DFT results

the gas-phase reaction CH3CH(CH3)NCHCHNC(CH2)CH3 → CH3CHNCHCHNC(CH2)CH3 + CH3 / a collision-limit estimate on ωB97M-V//PBE0-D3(BJ) with Lindemann falloff (remark: not checked against measurements) / log10 of an upper bound on the rate constant in s⁻¹ (300 °C, in 100 Pa of N2): -8.0
gas-phase reaction Al(acac)(CH3)2 → Al(CH3)2 + acac, acac: acetylacetonate / a collision-limit estimate on PBE0-D3(BJ) with Lindemann falloff (remark: not checked against measurements) / log10 of an upper bound on the rate constant in s⁻¹ (300 °C, in 100 Pa of N2): -29.9
gas-phase reaction Mo(PhMe)2 → Mo(PhMe) + PhMe / a collision-limit estimate on CCSD(T)//PBE0-D3(BJ) with Lindemann falloff (remark: not checked against measurements) / log10 of an upper bound on the rate constant in s⁻¹ (300 °C, in 100 Pa of N2): -13.7
the gas-phase reaction Ru(tmm)(CO)3 → Ru(tmm)(CO)2 + CO, tmm: trimethylenemethane / a collision-limit estimate on CCSD(T)//PBE0-D3(BJ) with Lindemann falloff (remark: not checked against measurements) / log10 of an upper bound on the rate constant in s⁻¹ (300 °C, in 100 Pa of N2): 2.0
the gas-phase reaction Rh(acac)(cod) → Rh(CH3)(cod) + CH3C(O)CHCO, acac: acetylacetonate, cod: 1,5-cyclooctadiene / transition-state theory on r2SCAN-D4//PBE0-D3(BJ) with Lindemann falloff (remark: the same calculation in ωB97M-V missed its lab check on main-group rates; the saddle lies below the separated products; a bond opens before this saddle, over an unknown barrier) / log10 of an upper bound on the rate constant in s⁻¹ (300 °C, in 100 Pa of N2): -6.1
the gas-phase reaction SiF2(CH3)2 → SiF2CH3 + CH3 / a collision-limit estimate on ωB97M-V//PBE0-D3(BJ) with Lindemann falloff (remark: not checked against measurements) / log10 of an upper bound on the rate constant in s⁻¹ (300 °C, in 100 Pa of N2): -19.2
the gas-phase reaction Ti(C6H6)2 → Ti(C6H6) + C6H6 / a collision-limit estimate on CCSD(T)//PBE0-D3(BJ) with Lindemann falloff (remark: not checked against measurements; the program warned about an electronic state; a ground state's spin is unsure; the products need a change of spin) / log10 of an upper bound on the rate constant in s⁻¹ (300 °C, in 100 Pa of N2): -15.5
gas-phase reaction Al(C2H5)2F → Al(C2H5)F + C2H5 / a collision-limit estimate on PBE0-D3(BJ) with Lindemann falloff (remark: not checked against measurements) / log10 of an upper bound on the rate constant in s⁻¹ (300 °C, in 100 Pa of N2): -8.0
the gas-phase reaction Al(C2H5)2Br → Al(C2H5)Br + C2H5 / a collision-limit estimate on ωB97M(2)//PBE0-D3(BJ) with Lindemann falloff (remark: not checked against measurements) / log10 of an upper bound on the rate constant in s⁻¹ (300 °C, in 100 Pa of N2): -9.3
gas-phase reaction Ti(CH3)Cl3 → TiCl3 + CH3 / a collision-limit estimate on r2SCAN-D4//PBE0-D3(BJ) with Lindemann falloff (remark: not checked against measurements) / log10 of an upper bound on the rate constant in s⁻¹ (300 °C, in 100 Pa of N2): -3.2
gas-phase reaction SiBr2(CH3)2 → SiBr2CH3 + CH3 / a collision-limit estimate on r2SCAN-D4//PBE0-D3(BJ) with Lindemann falloff (remark: not checked against measurements) / log10 of an upper bound on the rate constant in s⁻¹ (300 °C, in 100 Pa of N2): -13.0
gas-phase reaction SiH3N(CH3)2 → SiH3NCH3 + CH3 / a collision-limit estimate on ωB97M-V//PBE0-D3(BJ) with Lindemann falloff (remark: not checked against measurements) / log10 of an upper bound on the rate constant in s⁻¹ (300 °C, in 100 Pa of N2): -13.0
the gas-phase reaction Al(Me-amd)Cl2 → Al(CH3NC(CH3)NCH2)Cl2 + H, Me-amd: N,N'-dimethylacetamidinate / a collision-limit estimate on ωB97M-V//PBE0-D3(BJ) with Lindemann falloff (remark: not checked against measurements) / log10 of an upper bound on the rate constant in s⁻¹ (300 °C, in 100 Pa of N2): -17.4
gas-phase reaction Ru(acac)2(CO)2 → Ru(acac)(CO)2 + acac, acac: acetylacetonate / a collision-limit estimate on PBE0-D3(BJ) with Lindemann falloff (remark: not checked against measurements) / log10 of an upper bound on the rate constant in s⁻¹ (300 °C, in 100 Pa of N2): -5.2
gas-phase reaction Al(CH3CH(CH2)CH3)2(CH2CHCH2) → AlH(CH3CH(CH2)CH3)(CH2CHCH2) + CH3C(CH2)CH3 / transition-state theory on r2SCAN-D4//PBE0-D3(BJ) with Lindemann falloff (remark: the same calculation in ωB97M-V missed its lab check on main-group rates; a bond opens before this saddle, over an unknown barrier) / log10 of an upper bound on the rate constant in s⁻¹ (300 °C, in 100 Pa of N2): 3.8
gas-phase reaction Co(Me-amd)2 → Co(Me-amd) + Me-amd, Me-amd: N,N'-dimethylacetamidinate / a collision-limit estimate on r2SCAN-D4//PBE0-D3(BJ) with Lindemann falloff (remark: not checked against measurements; a ground state's spin is unsure) / log10 of an upper bound on the rate constant in s⁻¹ (300 °C, in 100 Pa of N2): -15.4
gas-phase reaction Ir(acac)(CO)2 → Ir(acac)(CO) + CO, acac: acetylacetonate / a collision-limit estimate on CCSD(T)//PBE0-D3(BJ) with Lindemann falloff (remark: not checked against measurements) / log10 of an upper bound on the rate constant in s⁻¹ (300 °C, in 100 Pa of N2): -7.4
gas-phase reaction Al(CH3CH2CH2CH2)(CH3)2 → Al(CH3)2 + CH3CH2CH2CH2 / a collision-limit estimate on ωB97M(2)//PBE0-D3(BJ) with Lindemann falloff (remark: not checked against measurements) / log10 of an upper bound on the rate constant in s⁻¹ (300 °C, in 100 Pa of N2): -10.5
gas-phase reaction (CH3)2NNH2 → CH3NNH2 + CH3 / a collision-limit estimate on CCSD(T)//PBE0-D3(BJ) with Lindemann falloff (remark: not checked against measurements) / log10 of an upper bound on the rate constant in s⁻¹ (300 °C, in 100 Pa of N2): -5.6
gas-phase reaction SiCl2F2 → SiClF2 + Cl / a collision-limit estimate on r2SCAN-D4//PBE0-D3(BJ) with Lindemann falloff (remark: not checked against measurements) / log10 of an upper bound on the rate constant in s⁻¹ (300 °C, in 100 Pa of N2): -26.1
gas-phase reaction Ni(Me-amd)2 → NiH(Me-amd) + CH3NC(CH3)NCH2, Me-amd: N,N'-dimethylacetamidinate / transition-state theory on PBE0-D3(BJ)//ωB97M-V with Lindemann falloff (remark: the same calculation in ωB97M-V missed its lab check on main-group rates; the saddle lies below the separated products; a ground state's spin is unsure; a bond opens before this saddle, over an unknown barrier; the products need a change of spin) / log10 of an upper bound on the rate constant in s⁻¹ (300 °C, in 100 Pa of N2): -3.4
gas-phase reaction Zn(C2H5)Br → ZnBr + C2H5 / a collision-limit estimate on CCSD(T)//PBE0-D3(BJ) with Lindemann falloff (remark: not checked against measurements) / log10 of an upper bound on the rate constant in s⁻¹ (300 °C, in 100 Pa of N2): -9.2
gas-phase reaction Nb(CH3)3Cl2 → Nb(CH3)3Cl + Cl / a collision-limit estimate on r2SCAN-D4//PBE0-D3(BJ) with Lindemann falloff (remark: not checked against measurements) / log10 of an upper bound on the rate constant in s⁻¹ (300 °C, in 100 Pa of N2): -16.8
gas-phase reaction CH3C(CH3)C(CH3)CH3 → CH3C(CH3)CCH3 + CH3 / a collision-limit estimate on CCSD(T)//PBE0-D3(BJ) with Lindemann falloff (remark: not checked against measurements) / log10 of an upper bound on the rate constant in s⁻¹ (300 °C, in 100 Pa of N2): -17.0